{"compound": "Br8RbTl3", "space_group": "C2/m", "method": "r2SCAN+rVV10", "electron density of states mass [m_e]": 2.4, "effective density of conduction states at 300 K [per cm³]": 9.5e+19, "distance to the next conduction band [eV]": 0.01, "hole mass [m_e]": 1.9, "hole density of states mass [m_e]": 3.2, "effective density of valence states at 300 K [per cm³]": 1.4e+20}
{"compound": "CuNa2Se4Sn", "space_group": "I-4", "method": "r2SCAN+rVV10", "formation energy [eV per atom]": -0.70}
{"compound": "FeMn3O24P6Sn2", "space_group": "P1", "method": "HSE06", "computed band gap [eV]": 1.45}
{"compound": "Cl6Fr2GdK", "space_group": "Fm-3m", "method": "r2SCAN+SOC", "orbital moments (spins along a, Gd) [μB]": 0.013}
{"compound": "Sb2ScZn", "space_group": "Cm", "method": "r2SCAN", "electrons per atom (filled shells, Sc 3d)": 2.0, "band centre from the Fermi level (filled shells, Sc 3d) [eV]": -2.04, "electrons per atom (filled shells, Zn 3d)": 10, "band centre from the Fermi level (filled shells, Zn 3d) [eV]": -7.54, "electrons per atom (filled shells, Sb 5s)": 1.7, "band centre from the Fermi level (filled shells, Sb 5s) [eV]": -9.40}
{"compound": "CeGdGa2I2", "space_group": "P3m1", "method": "r2SCAN+rVV10", "states at the Fermi level per eV per atom of its element (I 5p)": 0.012}
{"compound": "orthorhombic aluminium magnesium boride", "method": "r2SCAN", "remark": "metallic, and in good metals electrons carry most of the heat", "bulk over shear modulus": 1.04, "longitudinal sound speed [km/s]": 13.2, "transverse sound speed [km/s]": 8.56, "mean sound speed [km/s]": 9.39, "Debye temperature [K]": 1415, "minimum lattice thermal conductivity [W/(m K)]": 4.3}
{"compound": "Br2LaS2Sb", "space_group": "P21/c", "method": "r2SCAN+rVV10", "bulk over shear modulus": 1.79, "longitudinal sound speed [km/s]": 3.11, "transverse sound speed [km/s]": 1.76, "mean sound speed [km/s]": 1.96, "Debye temperature [K]": 191, "minimum lattice thermal conductivity [W/(m K)]": 0.40}
{"compound": "Al8Co4Sr", "space_group": "I4/mmm", "method": "r2SCAN", "formation energy [eV per atom]": -0.33}
{"compound": "CoRuZr2", "space_group": "P4/mmm", "method": "r2SCAN", "states at the Fermi level per eV per atom of its element (Zr 4d)": 0.56, "states at the Fermi level per eV per atom of its element (Co 3d)": 0.24, "states at the Fermi level per eV per atom of its element (Ru 4d)": 0.23}
{"compound": "B2BaMgO5", "space_group": "C2", "method": "r2SCAN", "bulk modulus [GPa]": 59}
{"compound": "Ba2GeNi2", "space_group": "R-3m", "method": "r2SCAN+rVV10", "volume [Å³ per atom]": 27.3}
{"compound": "Sr2Zn2Al", "space_group": "C2/m", "method": "r2SCAN", "states at the Fermi level [per eV per atom]": 0.56}
{"compound": "Cl2ORa2", "space_group": "Ibam", "method": "HSE06", "computed least direct gap [eV]": 4.36, "computed band gap with spin-orbit coupling [eV]": 4.15, "computed least direct gap with spin-orbit coupling [eV]": 4.27}
{"compound": "BaF6NaSc", "space_group": "P-31c", "method": "HSE06", "computed least direct gap [eV]": 9.17, "computed band gap with spin-orbit coupling [eV]": 9.16}
{"compound": "In4Mg15Sn", "space_group": "P4/mmm", "method": "r2SCAN", "unscreened plasma energy of free electrons [eV]": 6.90, "least unscreened plasma energy over polarisations [eV]": 6.44, "lowest plasmon [eV]": 11.59, "plasmonic quality −ε1/ε2 at 633 nm": 1.3, "sunlight absorbed by an opaque piece [%]": 19, "daylight through a 10 nm film [%]": 17}
{"compound": "Co3Hg2O8", "space_group": "P-1", "method": "HSE06", "computed band gap [eV]": 1.92}
{"compound": "Ca5In", "space_group": "C2/m", "method": "r2SCAN", "nearest neighbours (Ca–In) [Å]": 3.26, "nearest neighbours (Ca–Ca) [Å]": 3.68}
{"compound": "Ca2LaSi6", "space_group": "P6/mmm", "method": "r2SCAN", "states at the Fermi level per eV per atom of its element (Ca 3d)": 0.30, "states at the Fermi level per eV per atom of its element (La 5d)": 0.48, "states at the Fermi level per eV per atom of its element (La 4f)": 0.20, "states at the Fermi level per eV per atom of its element (Si 3p)": 0.33}
{"compound": "AuF6Ta", "space_group": "R-3", "method": "r2SCAN shifted to the HSE06 gap", "onset of direct absorption at 1 per μm [eV]": 4.07, "computed onset above band gap [eV]": 0.38, "onset of direct absorption at 10 per μm [eV]": 4.38, "direct absorption at 589 nm [per μm]": 0.00, "efficiency of an ideal solar cell 0.5 μm thick by direct absorption [%]": 0.0}
{"compound": "Mo2Ta5", "space_group": "C2/m", "method": "r2SCAN", "mean Bader charge (Ta) [e]": 0.26, "mean Bader charge (Mo) [e]": -0.64}
{"compound": "HfMnO6Pt", "space_group": "P42nm", "method": "r2SCAN+U", "Curie Weiss temperature [K]": -48}
{"compound": "Pd4PtSn10", "space_group": "R-3m", "method": "r2SCAN", "permittivity at 633 nm (ε1)": -4.3, "permittivity at 633 nm (ε2)": 32}
{"compound": "AgAl4Ca", "space_group": "C2/m", "method": "r2SCAN", "unscreened plasma energy of free electrons [eV]": 4.25, "least unscreened plasma energy over polarisations [eV]": 3.88, "lowest plasmon [eV]": 13.08, "plasmonic quality −ε1/ε2 at 633 nm": 0.37, "sunlight absorbed by an opaque piece [%]": 30, "daylight through a 10 nm film [%]": 15}
{"compound": "beta-UO2(SO4)", "space_group": "P21/c", "method": "r2SCAN", "formation energy [eV per atom]": -2.37, "measured": "formation enthalpy = -1845.6 kJ/mol, or -2.391 eV/atom (β, 298.15 K, solution calorimetry)"}
{"compound": "Y2CrN3", "space_group": "Immm", "method": "r2SCAN", "plasma frequency [eV]": 2.28, "rms Fermi velocity [×10⁵ m/s]": 3.96, "resistivity times mean free path [×10⁻¹⁶ Ω m²]": 39.3, "lowest plasma frequency [eV]": 0.63, "highest plasma frequency [eV]": 3.84, "resistivity times mean free path along best axis [×10⁻¹⁶ Ω m²]": 14.2}
{"compound": "Ga9Mn2Y3", "space_group": "Immm", "method": "r2SCAN", "elastic constant (C44) [GPa]": 72.8, "elastic constant (C55) [GPa]": 66.3, "elastic constant (C66) [GPa]": 78.4}
{"compound": "Ag3AmF7", "space_group": "Cm", "method": "r2SCAN", "magnetic moment [μB per atom]": 0.45}
{"compound": "KLi2O7Pu2", "space_group": "C2/m", "method": "r2SCAN shifted to the HSE06 gap", "refractive index at long wavelengths": 2.24, "electronic permittivity": 5.03, "refractive index at 589 nm": 2.56, "birefringence at long wavelengths": 0.140, "birefringence at 589 nm": 0.624, "onset of direct absorption at 1 per μm [eV]": 2.27}
{"compound": "RhRu2Sc3", "space_group": "P4/mmm", "method": "r2SCAN", "resistivity times mean free path along worst axis [×10⁻¹⁶ Ω m²]": 10.4}
{"compound": "Br6LiRbU", "space_group": "P-31c", "method": "r2SCAN+U shifted to the HSE06 gap", "refractive index at long wavelengths": 1.72, "electronic permittivity": 2.95, "refractive index at 589 nm": 1.76, "birefringence at long wavelengths": 0.016, "birefringence at 589 nm": 0.021, "Abbe number": 25}
{"compound": "Tl2AuCl4", "space_group": "P4/mmm", "method": "r2SCAN+rVV10", "nearest neighbours (Au–Cl) [Å]": 2.43, "nearest neighbours (Tl–Cl) [Å]": 3.26}